DFT results

crystal  symmetry  functional  net magnetic moment μ [μB/atom]
BaAg3P  Cmcm  DFT-r2SCAN  0.00
PdScTe3  R-3m  r2SCAN+rVV10  0.00
FeIn2Te4  P-3m1  r2SCAN+rVV10  0.00
YNiNbO5  P2_1/c  r2SCAN+U  0.00
Ca2PbSnTeSe3  R3m  r2SCAN+rVV10  0.00
AsCl5  P4/nmm  r2SCAN+rVV10  0.00
TiWN3  Cm  DFT-r2SCAN  0.00
cubic antiperovskite Mn3AgN  -  DFT-r2SCAN  2.19
CoNi6Pd  Fm-3m  DFT-r2SCAN  0.83
Zn3Mn5O8  Pmc2_1  r2SCAN+U  0.00
ThScIr2  Fm-3m  DFT-r2SCAN  0.00
NbAuSn2  P6/mmm  DFT-r2SCAN  0.00